tetragonal Rh2Pd3 intermetallic (I4/mmm, tetragonal)
functional: DFT (LDA)
calculated band gap: 0.00 eV

rhombohedral AlTlPAs (R3m, rhombohedral)
functional: SevenNet-l3i5 (machine-learned potential)
formation energy: -0.15 eV per atom

YSF (P-6m2)
functional: RPA@r2SCAN
formation energy: -3.31 eV per atom

monoclinic ordered Al0.5Ga0.5O (Cc, monoclinic)
functional: vdW-DF2
formation energy: -2.38 eV per atom

tetragonal ZnSc2Hf intermetallic (P4/mmm, tetragonal), on the lattice of MgSc2Hf
functional: DFT-r2SCAN
resistivity from phonons at 300 K (in the basal plane): 67.83 μΩ cm
resistivity from phonons at 300 K (along c): 139.0 μΩ cm
electron-phonon coupling constant λ: 0.635
electrons' mean free path at 300 K: 2.271 nm

orthorhombic In4Cu2SbAsTe4 (C222, orthorhombic)
functional: r2SCAN0
calculated band gap: 1.48 eV

trigonal Ba3SrTa2O9 (barium strontium tantalum oxide) (P-3m1, trigonal), +1.2% biaxial strain in the (10-10) plane
functional: DFT-PBEsol
energy relative to the unstrained cell: 2.352 meV/atom
mean in-plane stress, positive in tension: 2.011 GPa

tetragonal ordered Mg0.5Zn0.5Se (P-4m2, tetragonal), at 3 GPa
functional: DFT-PBEsol
volume: 23.0 Å³ per atom

ZrTiZn10 (C2/m)
functional: DFT-PBEsol
volume: 14.8 Å³ per atom

NbCdI4 (C2/m), on the lattice of VCdI4
functional: HSE06+D3(BJ)
density of states within about 0.2 eV of the Fermi level: 0.544 states/eV per atom

hexagonal NiLuZn intermetallic (P-62m, hexagonal)
functional: HISS
density of states within about 0.2 eV of the Fermi level: 0.582 states/eV per atom

Ti4IrCu (P4/mmm)
functional: optB88-vdW
density of states within about 0.2 eV of the Fermi level: 0.563 states/eV per atom

Hf2MoCN2 (Imm2)
functional: DFT-HSE06
calculated band gap: 0.00 eV

monoclinic Ba2In2O5 (barium indium oxide) (P2_1/c, monoclinic)
functional: DFT-HSE06
formation energy: -1.98 eV per atom

trigonal ZrVNb2N4 (zirconium vanadium niobium nitride) (P3m1, trigonal)
functional: MACE-MPA-0 (machine-learned potential)
bulk modulus: 292 GPa

trigonal Li2BaS2 (lithium barium sulfide) (P-3m1, trigonal)
functional: DFT (LDA)
calculated smallest direct gap: 2.795 eV

orthorhombic ReNi2 intermetallic (Cmcm, orthorhombic)
functional: r2SCAN-L
calculated band gap: 0.00 eV

monoclinic BaNi2As2 (barium nickel arsenide) (C2/m, monoclinic)
functional: optB86b-vdW
formation energy: -0.70 eV per atom

orthorhombic IrCoCu2Al4 intermetallic (Cmm2, orthorhombic)
functional: DFT-HSE06
calculated band gap: 0.00 eV

orthorhombic Ta5Ru intermetallic (Cmmm, orthorhombic), +1.5% uniaxial strain along [100]
functional: PBEsol+DMFT
largest lasting moment of a d shell in the paramagnet: 0.054 μB
largest instantaneous moment of a d shell: 1.514 μB
mass enhancement of the quasiparticles: 1.013

SrIr2As2 (I4/mmm)
functional: DFT-r2SCAN
formation energy: -0.71 eV per atom

rhombohedral ordered Mg0.75Zn0.25Ge2 (R-3m, rhombohedral)
functional: DFT-PBEsol
formation energy: 0.01 eV per atom

TaTi3C2N2 (P3m1), on the lattice of TaMo3C2N2
functional: DFT-HSE06
calculated band gap: 0.00 eV

tetragonal MgAg2TiSe4 (magnesium silver titanium selenide) (I-4, tetragonal)
functional: DFT-r2SCAN
elastic Debye temperature: 170.8 K